Simulation summary

At the r²SCAN level, NaMoSO [R3m] (+1% biaxial strain in the (0001) plane) shows a density of states within about 0.2 eV of the Fermi level of 0.408 states/eV per atom, a mean Fermi velocity of 4.629 10⁵ m/s, an energy relative to the unstrained cell of 1.820 meV/atom and a mean in-plane stress, positive in tension of 2.100 GPa.
At the r2SCAN+rVV10 level, Pd3Au3Sn2 [Pmm2] (-1.6% biaxial strain in the (001) plane) shows a density of states within about 0.2 eV of the Fermi level of 0.389 states/eV per atom.
At the WC+SOC level, cubic Au3In intermetallic [Pm-3m, #221] shows a density of states within about 0.2 eV of the Fermi level of 0.321 states/eV per atom and a mean Fermi velocity of 11.44 10⁵ m/s.
According to r2SCAN+SOC, rocksalt yttrium monoselenide [Fm-3m, #225] (+2.4% biaxial strain parallel to (001)) has a density of states within about 0.2 eV of the Fermi level of 0.511 states/eV per atom, a mean Fermi velocity of 8.130 10⁵ m/s, an energy relative to the unstrained cell of 16.82 meV/atom and a mean in-plane stress, positive in tension of 4.533 GPa.
At the GGA-PBEsol level, cubic CuTi intermetallic [Pm-3m, #221] (cell parameters taken from CuZr) (remark: doubtful) shows a density of states within about 0.2 eV of the Fermi level of 0.877 states/eV per atom, a mean Fermi velocity of 2.769 10⁵ m/s, a spin polarisation near the Fermi level of 1.58 % and a largest spin moment on one atom of 0.640 μB.
According to WC, rhombohedral AgCu4NiSn2 intermetallic [R3m, #160] has a density of states within about 0.2 eV of the Fermi level of 0.312 states/eV per atom.
According to GGA-PBE, rhombohedral Ti2O3 (titanium(III) oxide) [R-3c, #167] (remark: doubtful) has a density of states within about 0.2 eV of the Fermi level of 0.390 states/eV per atom.
At the r²SCAN level, osbornite (titanium nitride) (-1% [110] uniaxial strain) shows a density of states within about 0.2 eV of the Fermi level of 0.411 states/eV per atom, a mean Fermi velocity of 7.217 10⁵ m/s, an energy relative to the unstrained cell of 1.451 meV/atom and a uniaxial stress, positive in tension of -4.793 GPa.
At the WC level, hexagonal Mn6GaBi intermetallic [P-6m2, #187] shows a density of states within about 0.2 eV of the Fermi level of 0.963 states/eV per atom, a spin polarisation near the Fermi level of 3.99 % and a largest spin moment on one atom of 1.830 μB.
According to GGA-PBEsol, rhombohedral Pt3CuAl4 intermetallic [R3, #146] has a density of states within about 0.2 eV of the Fermi level of 0.237 states/eV per atom.
At the AM05 level, trigonal ZrWS3Te [P3m1, #156] shows a density of states within about 0.2 eV of the Fermi level of 0.609 states/eV per atom.
At the GGA-PBEsol level, monoclinic BaSb2 (barium antimonide) [P21/m, #11] (-3% [010] uniaxial strain) (remark: doubtful) shows a density of states within about 0.2 eV of the Fermi level of 0.136 states/eV per atom.